Relaxed structures from a DFT study of the Sb vacancy at the Al core of the 30° Shockley partial in AlSb (F-43m)

They can include metastable forms and reference structures, such as a clean host or a free molecule. Learned potentials proposed many of the starting structures, and made any amorphous part.

The defect in the dipole's cell (Al288Sb287, charge -1), relaxed in r2SCAN:
575
Lattice="23.3494 -21.4254 1.0394 22.1577 21.4254 -0.9375 0 0 17.4789" pbc="T T T"
Sb 13.608 10.244 -0.394
Al 16.147 11.136 -0.264
Al 31.303 11.138 -0.338
Sb 18.732 6.682 -0.206
Sb 26.314 6.673 -0.166
Al 21.259 7.564 -0.167
Al 28.822 7.568 -0.223
Sb 21.231 10.239 -0.184
Sb 28.795 10.234 -0.233
Al 23.756 11.129 -0.177
Sb 16.171 13.825 -0.245
Al 18.714 14.701 -0.159
Al 26.281 14.699 -0.171
Sb 23.894 3.107 -0.087
Al 18.803 4.006 -0.134
Al 26.405 4.004 -0.113
Sb 23.76 13.803 -0.141
Sb 18.771 17.379 -0.076
Sb 26.308 17.371 -0.086
Al 16.568 0.444 0.035
Al 24.024 0.435 0.042
Al 21.31 18.285 -0.04
Sb 14.11 -0.495 0.114
Al 33.566 4.279 0.111
Al 14.142 -3.176 0.281
Al 29.274 -3.12 0.264
Sb 31.911 -7.559 0.43
Sb 34.469 -3.902 0.431
Al 11.693 -6.86 0.477
Al 34.441 -6.615 0.53
Sb 11.708 -4.235 0.493
Sb 9.144 -7.634 0.644
Al 6.662 -3.137 0.796
Al 37.025 -3.068 0.913
Sb 6.723 -0.456 1.035
Al 4.263 0.467 1.065
Sb 44.828 -0.456 1.152
Al 42.336 0.453 1.205
Sb 4.601 3.132 1.326
Sb 37.173 -0.407 1.359
Al 7.187 3.971 1.441
Al 37.582 4.098 1.532
Sb 7.238 6.663 1.516
Sb 37.612 6.749 1.642
Al 9.789 7.532 1.711
Sb 12.443 3.058 1.839
Sb 32.57 10.297 1.837
Al 12.338 11.164 1.765
Sb 35.105 3.217 1.869
Sb 14.912 6.674 1.874
Al 32.561 7.649 1.851
Sb 17.427 10.249 1.935
Al 14.972 3.99 1.96
Sb 22.534 6.675 2.026
Sb 30.079 6.691 1.965
Al 17.446 7.567 1.965
Al 25.051 7.564 2.022
Sb 25.019 10.235 2.005
Al 19.962 11.129 1.998
Al 27.536 11.127 1.963
Sb 19.973 13.807 2.029
Sb 27.531 13.793 1.995
Sb 10.444 -0.688 2.12
Sb 20.096 3.116 2.071
Sb 27.616 3.103 2.108
Al 22.614 4.002 2.089
Al 30.095 4.024 2.095
Al 22.503 14.699 2.053
Sb 22.546 17.374 2.136
Al 25.072 18.282 2.12
Sb 17.793 -0.457 2.248
Sb 25.308 -0.463 2.234
Sb 32.716 -0.471 2.162
Al 20.28 0.446 2.228
Al 27.814 0.432 2.209
Sb 20.283 -18.287 2.303
Al 22.841 -17.395 2.316
Al 12.844 0.425 2.26
Sb 22.965 -14.721 2.422
Al 25.504 -13.833 2.448
Al 22.992 -6.691 2.446
Sb 22.934 -4.017 2.374
Al 17.896 -3.131 2.382
Al 25.454 -3.134 2.387
Al 17.969 -13.801 2.485
Sb 25.535 -11.154 2.479
Sb 17.974 -11.134 2.517
Al 28.074 -10.277 2.542
Al 20.493 -10.249 2.473
Sb 20.473 -7.577 2.455
Sb 28.067 -7.595 2.507
Al 15.44 -6.717 2.52
Sb 15.403 -4.047 2.464
Sb 30.558 -4.022 2.493
Al 12.958 -10.322 2.638
Al 30.599 -6.701 2.591
Al 10.433 -3.313 2.65
Al 33.084 -3.099 2.55
Sb 33.161 -11.19 2.695
Sb 12.955 -7.677 2.651
Sb 35.711 -7.558 2.746
Al 35.038 0.661 2.653
Al 7.887 -6.739 2.851
Sb 7.895 -4.08 2.935
Al 38.261 -6.707 2.98
Sb 38.323 -4.027 3.067
Al 40.883 -3.149 3.167
Sb 3.009 -0.459 3.22
Al 8.17 0.368 3.203
Al 0.531 0.458 3.276
Sb 41.131 -0.478 3.39
Al 38.643 0.397 3.485
Sb 8.508 3.034 3.612
Sb 38.783 3.102 3.677
Sb 11.072 6.599 3.921
Al 36.369 7.63 3.854
Al 11.087 3.884 3.972
Sb 33.832 6.823 4.013
Al 13.604 7.544 4.034
Sb 13.608 10.244 3.975
Al 31.304 11.161 4.049
Al 33.85 4.187 4.054
Sb 28.798 10.248 4.141
Al 16.147 11.131 4.112
Sb 16.17 13.816 4.14
Sb 16.285 3.114 4.182
Sb 31.418 3.105 4.22
Al 18.811 4.007 4.242
Sb 18.735 6.684 4.166
Sb 26.317 6.677 4.21
Al 21.263 7.563 4.208
Al 28.823 7.583 4.161
Sb 21.236 10.239 4.186
Al 23.761 11.129 4.197
Sb 23.766 13.803 4.227
Al 18.712 14.694 4.22
Al 26.288 14.701 4.197
Sb 23.872 3.107 4.299
Al 26.371 4.005 4.293
Sb 18.769 17.371 4.315
Sb 26.327 17.373 4.272
Al 21.307 18.277 4.341
Sb 21.543 -0.451 4.429
Sb 29.016 -0.467 4.44
Al 16.509 0.444 4.403
Al 24.046 0.436 4.416
Al 31.509 0.406 4.375
Sb 24.115 -18.288 4.495
Al 26.675 -17.396 4.544
Sb 14.033 -0.472 4.489
Al 19.128 -17.398 4.558
Sb 26.767 -14.718 4.635
Al 21.726 -13.823 4.622
Sb 24.258 -7.583 4.642
Al 19.212 -6.685 4.643
Sb 19.156 -4.014 4.578
Sb 26.73 -4.029 4.597
Al 14.123 -3.149 4.633
Al 21.664 -3.123 4.551
Al 29.252 -3.132 4.644
Sb 19.206 -14.72 4.652
Al 29.322 -13.859 4.731
Sb 29.356 -11.166 4.739
Sb 21.747 -11.146 4.657
Al 24.273 -10.26 4.662
Al 16.724 -10.245 4.716
Sb 16.701 -7.579 4.707
Al 26.787 -6.705 4.678
Sb 14.215 -11.147 4.82
Sb 31.911 -7.57 4.798
Al 11.682 -6.778 4.829
Sb 11.665 -4.133 4.841
Sb 34.479 -3.916 4.793
Al 31.895 -10.27 4.857
Al 34.445 -6.626 4.898
Sb 9.149 -7.61 5.015
Al 6.686 -3.129 5.161
Al 37.063 -3.108 5.253
Al 35.11 0.707 5.265
Sb 6.788 -0.454 5.357
Al 4.313 0.454 5.388
Sb 44.803 -0.465 5.561
Al 42.314 0.444 5.625
Sb 37.429 -0.479 5.701
Sb 4.604 3.124 5.679
Al 7.207 3.931 5.799
Al 37.607 4.096 5.89
Sb 7.245 6.635 5.876
Sb 37.633 6.751 6.006
Sb 35.129 3.229 6.149
Al 9.791 7.521 6.074
Al 12.336 11.161 6.136
Sb 10.289 -0.62 6.175
Sb 12.438 3.039 6.217
Sb 14.909 6.671 6.244
Al 32.574 7.662 6.22
Sb 32.572 10.309 6.221
Al 14.954 3.985 6.331
Sb 30.094 6.692 6.331
Al 17.442 7.564 6.336
Sb 17.428 10.245 6.309
Al 27.543 11.131 6.343
Al 30.149 4.019 6.392
Sb 22.541 6.676 6.403
Al 25.06 7.564 6.402
Sb 25.025 10.236 6.381
Al 19.963 11.125 6.368
Sb 19.981 13.801 6.4
Sb 27.537 13.798 6.368
Al 22.51 14.697 6.421
Sb 32.963 -0.398 6.508
Sb 20.1 3.121 6.454
Sb 27.654 3.11 6.474
Al 22.623 4.003 6.486
Sb 22.564 17.372 6.504
Al 25.091 18.283 6.479
Sb 25.284 -0.461 6.632
Sb 17.767 -0.446 6.612
Al 12.667 0.371 6.63
Al 20.265 0.449 6.597
Al 27.781 0.437 6.616
Sb 20.38 -18.3 6.724
Al 22.904 -17.393 6.711
Sb 22.982 -14.715 6.799
Al 25.514 -13.823 6.823
Al 20.498 -10.241 6.848
Sb 20.472 -7.57 6.834
Al 22.991 -6.687 6.822
Sb 15.38 -4.018 6.831
Sb 22.929 -4.014 6.754
Al 17.879 -3.118 6.752
Al 25.448 -3.132 6.764
Al 17.984 -13.793 6.853
Sb 17.981 -11.125 6.893
Sb 25.546 -11.144 6.85
Al 28.084 -10.266 6.91
Sb 28.082 -7.582 6.876
Al 15.428 -6.686 6.891
Sb 30.588 -3.997 6.855
Al 33.117 -3.053 6.901
Al 12.945 -10.27 7.015
Sb 12.933 -7.619 7.014
Al 30.616 -6.683 6.956
Al 10.394 -3.127 6.998
Sb 33.161 -11.199 7.064
Sb 35.707 -7.563 7.12
Al 7.895 -6.729 7.231
Sb 7.907 -4.072 7.306
Al 38.254 -6.705 7.361
Sb 38.304 -4.022 7.46
Al 40.866 -3.143 7.548
Sb 3.064 -0.459 7.563
Al 8.258 0.339 7.588
Al 0.588 0.455 7.634
Sb 41.058 -0.466 7.812
Al 38.567 0.474 7.933
Sb 8.502 3.026 7.995
Sb 38.816 3.147 8.042
Al 36.381 7.633 8.215
Al 11.072 3.891 8.331
Al 33.857 4.122 8.326
Sb 11.072 6.604 8.292
Sb 13.609 10.248 8.347
Sb 33.862 6.771 8.357
Al 13.602 7.547 8.403
Al 31.323 11.138 8.444
Sb 18.73 6.682 8.536
Al 28.849 7.566 8.535
Sb 28.81 10.236 8.517
Al 16.149 11.134 8.484
Sb 16.176 13.82 8.513
Sb 16.27 3.113 8.55
Sb 31.417 3.141 8.576
Al 18.792 4.005 8.612
Sb 26.335 6.674 8.589
Al 21.258 7.565 8.577
Sb 21.233 10.241 8.558
Al 23.758 11.132 8.566
Sb 23.766 13.806 8.599
Al 18.72 14.694 8.587
Al 26.287 14.707 8.564
Sb 26.327 17.378 8.644
Al 31.633 0.479 8.663
Sb 23.922 3.115 8.684
Al 26.448 4.003 8.684
Sb 18.785 17.37 8.676
Al 21.325 18.279 8.706
Sb 13.978 -0.46 8.846
Sb 21.511 -0.444 8.811
Sb 29.125 -0.448 8.776
Al 16.461 0.441 8.767
Al 24.021 0.441 8.804
Sb 24.152 -18.291 8.889
Al 19.167 -17.387 8.932
Al 26.702 -17.398 8.914
Al 21.651 -3.117 8.926
Sb 19.218 -14.71 9.023
Sb 26.778 -14.718 9.004
Al 21.737 -13.817 8.994
Sb 21.759 -11.14 9.026
Al 24.283 -10.253 9.033
Sb 24.27 -7.576 9.011
Al 19.2 -6.676 9.017
Al 26.799 -6.693 9.044
Sb 19.138 -4.004 8.952
Sb 26.749 -4.015 8.964
Al 14.093 -3.128 9.008
Al 29.276 -3.119 9.004
Al 29.331 -13.859 9.086
Sb 29.359 -11.166 9.104
Al 16.715 -10.233 9.085
Sb 16.685 -7.565 9.078
Sb 14.203 -11.129 9.189
Al 31.897 -10.27 9.224
Sb 31.909 -7.57 9.167
Al 11.659 -6.716 9.194
Sb 11.619 -4.069 9.184
Sb 34.46 -3.916 9.162
Al 34.439 -6.624 9.27
Sb 9.153 -7.626 9.394
Al 6.686 -3.124 9.522
Al 37.019 -3.079 9.636
Sb 6.79 -0.448 9.714
Al 4.318 0.458 9.758
Sb 44.869 -0.465 9.92
Al 42.381 0.446 9.97
Sb 37.209 -0.415 10.078
Sb 4.613 3.128 10.056
Al 7.202 3.965 10.15
Al 37.644 4.094 10.248
Sb 7.244 6.661 10.244
Sb 37.633 6.753 10.377
Al 9.793 7.531 10.442
Sb 35.131 3.351 10.489
Al 12.339 11.169 10.508
Sb 12.429 3.049 10.582
Sb 14.907 6.674 10.613
Al 32.65 7.543 10.625
Sb 32.6 10.225 10.604
Sb 10.277 -0.587 10.669
Al 14.944 3.989 10.699
Sb 30.132 6.68 10.714
Al 17.439 7.566 10.705
Sb 17.428 10.248 10.68
Sb 25.02 10.236 10.746
Al 19.962 11.132 10.739
Al 27.537 11.131 10.703
Sb 27.533 13.798 10.733
Sb 20.084 3.115 10.816
Al 22.607 3.999 10.837
Sb 22.533 6.673 10.768
Al 25.052 7.564 10.763
Sb 19.98 13.81 10.775
Al 22.511 14.704 10.792
Sb 32.772 -0.436 10.927
Sb 27.771 3.121 10.875
Al 30.31 4.016 10.851
Sb 22.567 17.38 10.882
Al 25.099 18.289 10.854
Sb 17.699 -0.444 10.999
Sb 25.338 -0.448 10.979
Al 12.656 0.387 11.018
Al 20.212 0.443 10.975
Al 27.852 0.446 10.956
Sb 20.371 -18.298 11.117
Al 22.902 -17.395 11.092
Sb 22.944 -4.007 11.117
Al 17.853 -3.115 11.127
Al 25.467 -3.122 11.13
Sb 22.985 -14.718 11.172
Al 17.979 -13.788 11.217
Al 25.519 -13.828 11.192
Sb 25.547 -11.148 11.222
Al 20.503 -10.239 11.212
Sb 20.48 -7.567 11.196
Sb 28.079 -7.585 11.245
Al 23 -6.681 11.187
Sb 15.349 -4.011 11.206
Sb 30.575 -4.004 11.229
Al 35.079 0.824 11.188
Sb 17.986 -11.122 11.253
Al 28.083 -10.268 11.275
Al 15.409 -6.681 11.266
Al 30.61 -6.688 11.326
Al 33.103 -3.077 11.283
Sb 33.164 -11.188 11.436
Al 12.927 -10.237 11.382
Sb 12.896 -7.569 11.394
Al 10.377 -3.102 11.374
Sb 35.71 -7.551 11.491
Al 7.887 -6.726 11.588
Al 38.256 -6.688 11.727
Sb 7.904 -4.074 11.665
Sb 38.308 -3.999 11.815
Al 40.881 -3.149 11.906
Al 8.204 0.409 11.906
Sb 3.099 -0.453 11.963
Al 0.6 0.451 12.034
Sb 41.136 -0.481 12.134
Al 38.654 0.406 12.209
Sb 8.477 3.072 12.356
Sb 38.754 3.093 12.423
Al 36.35 7.643 12.573
Al 11.057 3.896 12.687
Sb 11.07 6.608 12.664
Sb 13.609 10.247 12.717
Sb 33.914 6.603 12.802
Al 13.602 7.545 12.773
Al 31.32 11.148 12.775
Sb 16.256 3.106 12.919
Sb 18.724 6.675 12.905
Sb 26.327 6.674 12.943
Al 21.253 7.561 12.944
Al 28.837 7.579 12.88
Sb 21.232 10.237 12.925
Sb 28.805 10.247 12.875
Al 16.146 11.139 12.853
Al 23.757 11.131 12.932
Sb 16.17 13.828 12.88
Al 26.292 14.705 12.934
Sb 23.898 3.11 13.026
Sb 31.701 3.134 13.031
Al 34.389 3.886 13.012
Al 18.786 3.997 12.98
Al 26.411 4.001 13.004
Sb 23.768 13.807 12.967
Al 18.713 14.703 12.961
Sb 26.337 17.38 13.019
Sb 21.533 -0.451 13.147
Al 24.04 0.438 13.14
Al 31.568 0.453 13.145
Sb 18.768 17.381 13.058
Al 21.31 18.284 13.078
Sb 29.074 -0.446 13.182
Al 16.398 0.436 13.177
Sb 24.151 -18.292 13.269
Al 19.112 -17.394 13.318
Al 26.702 -17.399 13.287
Sb 19.145 -4.015 13.305
Sb 26.755 -4.016 13.336
Al 21.656 -3.123 13.285
Sb 13.882 -0.466 13.281
Sb 19.2 -14.721 13.388
Sb 26.78 -14.718 13.379
Al 21.726 -13.824 13.363
Sb 21.75 -11.148 13.395
Al 24.278 -10.256 13.402
Al 16.719 -10.247 13.446
Sb 16.692 -7.58 13.432
Sb 24.269 -7.578 13.38
Al 19.204 -6.686 13.377
Al 26.8 -6.694 13.417
Al 14.082 -3.131 13.401
Al 29.282 -3.112 13.386
Al 29.328 -13.843 13.455
Sb 29.36 -11.152 13.474
Sb 14.206 -11.132 13.528
Sb 31.914 -7.556 13.538
Sb 34.467 -3.899 13.535
Al 31.899 -10.259 13.595
Al 11.632 -6.668 13.596
Al 34.444 -6.614 13.644
Sb 11.575 -3.989 13.604
Sb 9.141 -7.616 13.752
Al 35.116 1.055 13.841
Al 6.707 -3.15 13.891
Al 37.018 -3.043 13.98
Sb 6.905 -0.471 14.083
Al 4.406 0.451 14.148
Sb 44.811 -0.458 14.297
Sb 37.323 -0.368 14.401
Al 42.31 0.451 14.367
Sb 4.621 3.128 14.429
Al 37.114 3.935 14.415
Al 7.189 4 14.518
Sb 7.241 6.684 14.614
Sb 37.544 6.619 14.699
Al 9.794 7.538 14.812
Al 32.585 7.613 14.887
Sb 32.58 10.27 14.942
Al 12.341 11.17 14.876
Sb 12.391 3.034 14.96
Sb 14.895 6.655 14.986
Sb 17.424 10.237 15.045
Al 14.935 3.964 15.072
Al 30.194 4.031 15.068
Sb 22.534 6.673 15.133
Sb 30.093 6.695 15.062
Al 17.432 7.554 15.074
Al 25.051 7.562 15.123
Sb 25.017 10.233 15.113
Al 19.959 11.124 15.106
Al 27.534 11.122 15.069
Sb 19.98 13.802 15.138
Sb 27.524 13.789 15.109
Sb 20.093 3.115 15.179
Sb 27.689 3.111 15.185
Al 22.612 4 15.198
Al 22.509 14.7 15.159
Sb 22.563 17.376 15.244
Al 25.092 18.287 15.221
Sb 17.771 -0.457 15.322
Sb 33.088 -0.236 15.267
Al 20.266 0.444 15.316
Al 27.782 0.437 15.331
Sb 25.286 -0.464 15.351
Sb 20.346 -18.294 15.484
Al 22.887 -17.391 15.461
Sb 22.98 -14.714 15.54
Sb 22.93 -4.025 15.482
Al 17.879 -3.129 15.485
Al 25.45 -3.137 15.496
Al 12.644 0.4 15.521
Al 17.916 -13.87 15.579
Al 25.517 -13.819 15.561
Sb 17.945 -11.185 15.617
Sb 25.553 -11.137 15.59
Al 20.469 -10.276 15.579
Al 28.093 -10.249 15.649
Sb 20.461 -7.597 15.561
Sb 28.104 -7.557 15.616
Al 15.429 -6.708 15.624
Al 22.983 -6.702 15.554
Sb 15.382 -4.04 15.558
Sb 30.641 -3.932 15.599
Al 12.942 -10.283 15.724
Sb 12.927 -7.63 15.72
Al 30.642 -6.638 15.697
Al 33.183 -2.95 15.654
Sb 33.165 -11.184 15.805
Sb 35.709 -7.552 15.86
Al 10.386 -3.259 15.916
Al 7.881 -6.754 15.963
Al 38.248 -6.671 16.088
Sb 7.873 -4.098 16.065
Sb 38.28 -3.975 16.18
Al 40.846 -3.119 16.28
Sb 3.093 -0.454 16.3
Al 0.602 0.455 16.367
Al 7.999 0.453 16.371
Sb 40.989 -0.435 16.531
Sb 10.382 -0.666 16.61
Al 38.479 0.5 16.669
Sb 8.455 3.096 16.725
Sb 38.52 3.18 16.656
Al 36.404 7.594 16.923
Sb 11.063 6.612 17.036
Al 11.055 3.903 17.077
Sb 33.85 6.816 17.09
Al 13.601 7.544 17.144
Sb 16.28 3.107 17.285
Sb 31.274 3.113 17.334
Al 31.608 0.456 17.398
Sb 21.523 -0.455 17.525
Sb 29.097 -0.45 17.503
Sb 24.147 -18.291 17.629
Al 18.972 -17.398 17.612
Al 26.698 -17.396 17.656
Sb 26.777 -14.717 17.744
Al 21.706 -13.833 17.725
Sb 24.263 -7.584 17.746
Al 19.204 -6.696 17.745
Sb 19.15 -4.023 17.675
Sb 26.747 -4.02 17.699
Al 21.658 -3.128 17.654
Sb 19.171 -14.729 17.754
Al 29.326 -13.848 17.835
Sb 21.739 -11.155 17.76
Sb 29.358 -11.157 17.848
Al 16.714 -10.265 17.813
Al 24.269 -10.262 17.768
Sb 16.694 -7.596 17.802
Al 26.795 -6.699 17.782
Sb 14.203 -11.17 17.894
Al 31.897 -10.261 17.964
